First-principles data

ionizing electron–molecule collision e + Zn(NiPr2) → NiPr2 + Zn⁺ + 2e in the gas phase | r2SCAN-D4//ωB97X-D3(BJ) (remark: not checked against measurements) | thermochemical onset at 0 K 9.98 eV
hydroxylated monoclinic HfO2(-111) (2.3 terminal OH nm⁻², 2.3 bridging OH nm⁻²), etch step *Hf + *OH + HBr(g) → *Hf-Br + H2O(g) (HBr turning OH into H2O), in-plane supercell area: 1.31 nm2 | r2SCAN+rVV10 (remark: not checked against measurements; no saddle was found; the barrier from the intact adsorbed state is unknown) | reaction barrier with respect to the path's starting point 0.00 eV | Ea,overall (largest rise from any state to a later one, incl. desorption) 1.25 eV
MgO (space group Fm-3m), As on Mg's site, charge +1, no free-carrier scattering | PBEsol (partly with r2SCAN force constants) + T-matrix and Boltzmann transport (remark: the same calculation in r2SCAN missed its lab check on dopants that give free carriers; the defect's scattering is probably a little low) | n_defect for a 10% reduction in κL at 300 K 3.6e+19 cm⁻³ | n_defect for a 50% reduction in κL at 300 K 5.5e+20 cm⁻³
diamond (carbon), Co_i, in the most stable geometry along its diffusion pathway | DFT-HSE06 (remark: a rival form or path lies close; the same calculation in r2SCAN missed its lab check) | trace of the relaxation volume tensor for q = +1, EF at the VBM 13.6 Å3 | relaxation volume for q = +1, EF at the CBM 14.5 Å3
monoclinic (P21/c) Hf0.5Zr0.5O2 with Ca on 3.12% of the cation sites and compensating vacancies on 1.56% of the O sites, clamped to the polar phase's (111) plane at +1% biaxial strain, in its own lowest orientation, one quasi-random Zr16Hf15CaO63 cell | DFT-PBEsol (remark: not checked against measurements) | theoretical band gap (counting any defect levels) 3.6 eV
an extra Li atom in organosilicate glass (SiCOH) with CH2 as a quarter of its bridges, charge +1, Fermi level at mid-gap, mean over cells' lowest sites | DFT-r2SCAN (remark: not checked against measurements; the glass is a bond-switching model) | formation energy in the Li-rich limit (bulk Li reference) -1.08 eV | dissolution energy with respect to a free Li atom -2.65 eV
gas-phase dissociative electron attachment e⁻ + acnac → CH3C(O)CHC(CH3)NCH2 + H⁻, parent molecule: the neutral radical of the 4-methylamino-3-penten-2-onato ligand | PBE0-D3(BJ)//ωB97X-D3(BJ) (remark: not checked against measurements) | thermochemical onset at 0 K 1.44 eV
amorphous InGaZnO_x (In/Ga/Zn molar ratio 1/2/1), Zn atom (bonded to 4 O at 1.86 to 2.15 Å), undefected host, quenched structure no. 3 | HSE06 on r2SCAN geometries (remark: such values missed their lab check; a learned potential made the glass; the sign means little, as η is near 1) | ⁶⁷Zn quadrupole coupling constant (C_Q) -42.8 MHz
clean RuAl(110) surface, C atom (bonded to 2 H and 2 C) of intact adsorbed CpH, coverage 1.00 × 10¹⁴ cm⁻² | RPBE ΔSCF on r2SCAN+rVV10 geometries (remark: not checked against measurements) | core-level C 1s binding-energy shift (relative to C bonded to 2 H and 2 C in gaseous CpH, after adding the adsorbate-free surface's work function) -1.92 eV
scission of surface-bound CHCHCHCC into surface-bound CHCHCH and C2 on the Ni/Si termination of NiSi(111) | r2SCAN+rVV10//rev-vdW-DF2 (remark: not checked against measurements) | surface reaction energy ΔE, each adsorbate in its own cell -0.20 eV
polar orthorhombic Hf0.5Zr0.5O2 (space group 29) with a cation-site Ce fraction of 6.25%, (111) film, equibiaxial strain +3%, one SQS realization, cell contents Hf15Zr15Ce2O64 | r2SCAN+rVV10 | mass density ρ 7.890 g/cm3 | effective polar optical phonon frequency 262 cm⁻¹
gaseous GeF(NH2), name: amidofluorogermanium | binary-encounter-Bethe (BEB) theory on Hartree-Fock orbitals with an ωB97M-V threshold (remark: not checked against measurements) | kiz (Maxwellian, Te = 2 eV) 1.5e-16 m³/s | kiz (Maxwellian, Te = 3 eV) 1.2e-15 m³/s | kiz (Maxwellian, Te = 5 eV) 8e-15 m³/s | kiz (Maxwellian, Te = 10 eV) 4.2e-14 m³/s
gaseous W(PF3)2⁻, doublet, anion of: bis(trifluorophosphine)tungsten | ωB97M-V//ωB97X-D3(BJ) | quartet–doublet electronic energy gap (EQ − ED) 0.21 eV
polar o-phase (Pca21) Hf0.5Zr0.5O2 (100) film with 2 layers of metal ions and vacuum on both sides, spontaneous polarization along c, Hf/Zr/Hf/Zr plane sequence, top and bottom surfaces each with 2 H2O added per 26 Å² | r2SCAN+rVV10 (remark: not checked against measurements) | polar displacement in the middle of the film as a fraction of the bulk value, along the bulk displacement direction 99 % | in-plane cation–anion polar displacement magnitude δ∥ at the film center 0.286 Å | polar shift of the cation sublattice against the anion sublattice at the slab center, toward the positive face 0.005 Å
the Y adatom on Al/Y-terminated C15 Al2Y(110), ideal cut, lowest-energy termination | DFT-PBEsol (remark: not checked against measurements; its lowest form is Y on Al's site plus Al adatom; this ideal face wouldn't be stable in equilibrium) | effective formation energy (stoichiometric bulk reference, 300 °C) 0.49 eV
gaseous (CH3)3CNNH2 | ωB97M-V//ωB97X-D3(BJ) (remark: not checked against measurements) | adiabatic ionization energy 6.54 eV